{"formula": "B1 Ga1 P2", "sg": "Pmc2_1", "case": "neutral interstitial Ga, supercell of 32 atoms", "xc": "r2SCAN+D3(BJ)-ATM", "calculated occupied-unoccupied gap [eV]": 0.136}
{"formula": "Ta1 Te4", "sg": "C2/c", "xc": "TM", "calculated occupied-unoccupied gap [eV]": 0.000}
{"formula": "Ag1 Cu1 Ga1 In1 Se4", "sg": "I-4", "case": "Cd replacing Cu, 1 of 4 replaced", "xc": "PBEsol+D3(BJ)", "calculated occupied-unoccupied gap [eV]": 0.000}
{"formula": "ordered Si0.5Ge0.5", "sg": "Pmmn", "case": "neutral Li interstitial, supercell of 32 atoms", "xc": "vdW-DF-C09", "calculated occupied-unoccupied gap [eV]": 0.000}
{"formula": "Ba3VO5", "sg": "I4/mcm", "xc": "HSE12", "calculated occupied-unoccupied gap [eV]": 3.064, "largest on-site spin moment [Bohr magnetons]": 0.921}
{"formula": "S1 Te1", "sg": "P1", "case": "Br replacing S (site 1 of 3), dopant: Br, 16.7%", "xc": "HSE06+D3(BJ)", "calculated occupied-unoccupied gap [eV]": 0.000}
{"formula": "Al1 As7 Ga2 In4", "sg": "Cm", "xc": "r²SCAN", "calculated occupied-unoccupied gap [eV]": 0.174}
{"formula": "In2 N1 P1", "sg": "Cm", "case": "neutral In vacancy defect (site 1 of 6), supercell of 36 atoms", "xc": "r²SCAN", "calculated occupied-unoccupied gap [eV]": 0.000}
{"formula": "Ba1 O4 Y2", "sg": "Fd-3m", "case": "neutral interstitial Y, supercell of 28 atoms", "xc": "HISS", "calculated occupied-unoccupied gap [eV]": 0.000}
{"formula": "pilsenite (Bi4Te3)", "case": "S replacing Te (6-fold site), 1 of 12 replaced", "xc": "GGA-PBEsol", "calculated occupied-unoccupied gap [eV]": 0.039}
{"formula": "Pb2 S1 Se2 Sn1", "sg": "P-3m1", "xc": "BEEF-vdW", "calculated occupied-unoccupied gap [eV]": 0.195}
{"formula": "Al1 As1 In4 P4", "sg": "Imm2", "case": "Ru replacing In (site 3 of 4), 1 of 20 replaced", "xc": "DD-r2SCANH", "calculated occupied-unoccupied gap [eV]": 0.720, "total spin magnetic moment of the cell [Bohr magnetons]": 1, "largest on-site spin moment [Bohr magnetons]": 0.485}